DFT results

amorphous InGaZnO4, O atom (neighbours In at 2.05 Å (which has 5 O), In at 2.09 Å (6 O), In at 2.16 Å (6 O); 2.6 Å from the defect) at interstitial H (charge -1; as H on metal; nearest metals In at 1.7 Å, Ga at 2.4 Å, In at 2.6 Å, In at 3.1 Å and In at 3.2 Å) by r2SCAN ΔSCF (remark: not checked against measurements; a learned potential made the glass; usually not the lowest form at this charge; without the cell's charged background, about 0.2 eV higher per unit of positive charge) → O 1s XPS binding energy shift vs. the mean over O atoms in the defect-free film -0.55 eV
low-cristobalite SiO$_{2}$ (101) facet terminated by single silanols at 4.9/nm², Cl atom (in AlClHO; bonded to Al) of the adsorbed product of the step O-AlCl2* + H2O → O-AlCl(OH)* + HCl (earlier: AlCl3 monomer binds at O-H and loses Cl as HCl), coverage 0.61 per nm² by r2SCAN+rVV10 (remark: the product may have lower forms) → r(Cl-Al) 2.12 Å, height along the surface normal, measured from the adsorbate-free slab's topmost heavy atom 2.2 Å